formula, symmetry, case, functional, result
PbB2O3F2, P31m, -, optB86b-vdW, V/N 10.4 Å³/atom
TaWMo₂S₈, "P3m1, #156", "(0001) biaxial strain, ε_∥ = +1.5%, ε_⊥ = 0", HSE06+D3(BJ), calculated E_gap 0.00 eV